Simulation summary

Crystal	Symmetry	Case	Functional	Remark	Calculated band gap [eV]	lab value
MgRhCuZn	Pmmm, #47	-	r2SCAN+SOC	-	0.00	-
AgGaTe2	P1	-	HSE06	doubtful: it relaxed to a cell whose proportions differ from the given one's by over 8%	1.18	AgGaTe2 (chalcopyrite, I-42d): band gap = 1.31 eV (300 K, direct)
Al2NP	R3m, #160	at the lattice parameters of Ga2NP	HSE06	-	0.43	-
ScNi2Si2	I4/mmm	on the lattice of EuNi2Si2	r²SCAN	-	0.00	-
In3AsS3	Cm, #8	-	AM05	-	0.30	-
Hf2GaC	R3m, #160	-	HSE06	-	0.00	-
ZrPtSn	F-43m, #216	uniaxial strain ε = +1.5% along [001]	DSH	-	1.02	-
HfSn3O8	Pm	-	HSE06	-	3.94	-